{"compound": "ordered Ge₀.₅Si₀.₅O₂", "space_group": "I4̄", "system": "+1.5% (110) biaxial strain, out-of-plane dimension fixed", "method": "PBE", "calculated minimum direct band gap [eV]": 4.436}
{"compound": "OZr₃", "space_group": "R3̄c", "system": "uniaxial [0001] strain of +1.5%, laterally clamped", "method": "PBE", "ΔE vs. the undeformed cell [meV atom⁻¹]": 2.612, "axial stress under uniaxial loading (tensile positive) [GPa]": 3.117}